First-principles data

We ran DFT-PBEsol on NiAs-type TiSb (P6₃/mmc, #194) (face: (0 0 1)) (remark: with most of the surface rearranged) and found that its area fraction of {001} facets in the Wulff shape is 0.0 %.
We ran r2SCAN+rVV10 on CuHg₂BSe₄ (I4̄, #82) and found that its area fraction of {001} facets in the Wulff shape is 0.0 %.